Simulation summary

BN (boron nitride), atomically thin sheet by revPBE+D3(BJ) => electron affinity 1.09 eV
α-LiH2N (I-4), neutral Li vacancy (13-fold site), 32-atom cell by DFT (PBEsol) => net spin magnetization integrated over the cell 1 Bohr magnetons
Ti4CN (Cmmm), neutral V_Ti (next to 1 C and 2 N), 24-atom supercell, referenced to the pure elements by r2SCAN meta-GGA (remark: doubtful: it includes the strain energy of another functional's geometry) => defect formation energy 4.10 eV
LiBr (lithium bromide) (I4/mmm), neutral H_i, biaxial ε_∥ = +2% on (001), 32 atoms/cell by r2SCAN+D4 => calculated HOMO-LUMO gap 2.554 eV
ThCd3, (0001) film, about 10 Å thick, with Hg for the outermost Cd by DFT (PBEsol) => mean density of states in a window of roughly ±0.2 eV centred on E_F 0.671 states/eV per atom
IrSi (iridium monosilicide) (P213), (0 0 1) facet, film 4.7 angstroms in thickness by DFT (PBE) => electron affinity 4.73 eV
c-boron monophosphide(1 1 0) surface, film 11.3 angstroms in thickness by SCAN => electron affinity 5.28 eV
NbTi3O8 (C2/m) by DFT (PBEsol) => average distance between Ti and its 6 nearest neighbours 1.974 Å